Simulation summary

formula & symmetry & case & method & remark & surface energy [J/m²] \\
\hline
ZrSiC₂ & R3m, No. 160 & (112̄0) face, thickness t = 6.6 Å & PBE & doubtful: it includes the strain energy of another functional's geometry & 1.43 \\
Mg₃SSe₂ & P3̄m1, No. 164 & (101̄0) face, thickness t = 13.1 Å & PET-OMat-S+D3(BJ) (machine-learned potential) & - & 1.36 \\
Pb2SnSe3 & P-3m1 & (11-20) surface, 4.3 Å film & PBEsol & - & 0.26 \\
HfTiO4 & I-4m2 & (100) surface, 5.8 Å film & r2SCAN & - & 0.98 \\
Ni₃Ga₂Sb₂ & C2/m, No. 12 & (001) face, thickness t = 15.4 Å & MACE-MPA-0 (machine-learned potential) & - & 0.65 \\
CoNiCu & Imm2, No. 44 & (010) face, thickness t = 3.6 Å & PET-OMat-S (machine-learned potential) & - & 2.10 \\
Ni2AsBi & P-6m2 & (11-20) surface, 7.6 Å film & PBE+rVV10L & doubtful: it includes the strain energy of another functional's geometry & 0.96 \\
InAlPAs & P3m1, No. 156 & (112̄0) face, thickness t = 6.2 Å & PBE & - & 0.57 \\